FeAlO₄ (iron aluminum oxide) (I4₁md, tetragonal)
functional: DFT-r2SCAN
remark: not the ground state
calculated gap between filled and empty levels: 0.092 eV

Ni-Cu compound Ni₈Cu (I4/mmm, tetragonal), neutral copper on the nickel site (next to 1 Cu and 11 Ni), 27-atom supercell, Ni-rich conditions
functional: DFT-r2SCAN
defect formation energy: -0.11 eV

TiI₂O₇ (Cmc2₁, orthorhombic)
functional: DFT-r2SCAN
lattice constant a: 10.27 Å
lattice constant b: 8.199 Å
lattice constant c: 7.235 Å

Sr-In compound SrIn₅ (F-43m, cubic), neutral native indium interstitial, 24 atoms per supercell
functional: rev-vdW-DF2
density of states within about 0.4 eV of the Fermi level: 0.488 states/eV per atom

cubic magnesium germanide
functional: DFT-HSE06
calculated widest gap near the Fermi level: 0.531 eV
calculated gap between filled and empty levels: 0.531 eV
experiment: band gap = 0.54 eV (antifluorite, 298 K, indirect)

InGaAl2O6 (C2/c), (001) surface, 5.2 Å film
functional: DFT-PBEsol
surface energy: 1.15 J/m2

Y₂TeS (R3m, rhombohedral), selenium incorporated on the tellurium sublattice, 1/13 substitution
functional: PET-OMAD-S (machine-learned potential)
substitution energy: -0.65 eV

HfZrNbN₂ (hafnium zirconium niobium nitride) (R3m, rhombohedral), boron incorporated on the nitrogen sublattice (next to 3 Hf and 3 Zr), 25% B substitution
functional: DFT-HSE06
density of states within about 0.4 eV of the Fermi level: 0.336 states/eV per atom

BiIn₄Sb₃O₈ (R-3m, rhombohedral)
functional: DFT (LDA)
remark: doubtful: it includes the strain energy of another functional's geometry
energy of formation: -1.49 eV/atom

Hf-Rh-Al compound HfRh₆Al₅ (Cmmm, orthorhombic)
functional: SevenNet-0 (machine-learned potential)
remark: without LO-TO splitting
top optical phonon: 341 cm-1

rubidium calcium chloride (RbCaCl₃) (R3c, rhombohedral), neutral native rubidium interstitial, 30 atoms per supercell
functional: DFT-r2SCAN
largest shift of a host atom: 1.543 Å

Co-Pd compound CoPd₂ (Immm, orthorhombic), (001) facet, 12.1 Å thick film
functional: BLYP
work function: 4.20 eV

Ta-Ru-Al compound Ta₃Ru₄Al (R-3m, rhombohedral), manganese incorporated on the tantalum sublattice (8-fold site), 1/12 substitution
functional: MACE-MPA-0 (machine-learned potential)
substitution energy: -0.59 eV

BaSr2CaS4 (Cmmm)
functional: WC
volume: 26.9 Å³/atom

Ga₄Al₃As₇ (gallium aluminum arsenide) (R3, rhombohedral), neutral gallium on the arsenic site (next to 2 Al and 2 Ga), 56-atom cell, chemical potentials of the pure elements
functional: DFT-HSE06
remark: doubtful: it includes the strain energy of another functional's geometry
defect formation energy: 3.52 eV

MgLa2N2 (I4/mmm), (101) surface, 10.8 Å film
functional: HISS+SOC
calculated band gap: 0.00 eV